First-principles data

## CsCl-type IrGa
PBEsol + SOC results
ωp: 4.7 eV
rms Fermi velocity: 0.69 ×10⁶ m/s
N_↑(EF) + N_↓(EF): 0.25 per eV per atom
λep: 0.22
transport electron-phonon coupling constant: 0.24
λtr-weighted median phonon energy: 9.5 meV

## orthorhombic barium sulfate in Pnma, no. 62
r²SCAN results
vibrational frequency with the highest IR intensity: 1055 cm-1
intensity of the strongest IR band: 852 km/mol
sum of IR intensities: 3292 km/mol
highest polar LO phonon frequency: 1236 cm-1